Calculated properties

Fr2SrV4O12 [P4/mmm] by r2SCAN+U -> calculated smallest direct gap 3.08 eV, bandgap calculated with spin–orbit coupling (SOC) 3.08 eV, calculated minimum direct band gap with spin-orbit coupling 3.08 eV
Cu1 O4 Sn1 Zn1 [Imma, #74] by r²SCAN -> calculated smallest direct gap 1.29 eV, bandgap calculated with spin–orbit coupling (SOC) 1.29 eV
NaPO3NH3 [P63] by r²SCAN -> calculated smallest direct gap 5.90 eV
As1 Ba1 Ga1 O1 [P6_3mc, #186] by r²SCAN -> calculated smallest direct gap 1.35 eV
NaAuF4 (sodium tetrafluoroaurate(III)) [I4/mcm, #140] by r²SCAN -> calculated smallest direct gap 2.59 eV, bandgap calculated with spin–orbit coupling (SOC) 2.55 eV
Cs1 O8 P2 Sb1 [P-3, #147] by r²SCAN -> calculated smallest direct gap 4.22 eV, bandgap calculated with spin–orbit coupling (SOC) 4.09 eV
Be2 Ho2 O7 Si1 [P-42_1m, #113] by r²SCAN (remark: 4f levels left out) -> calculated smallest direct gap 5.85 eV
Br-sodalite Na4Al3Si3O12Br by r²SCAN -> calculated smallest direct gap 5.30 eV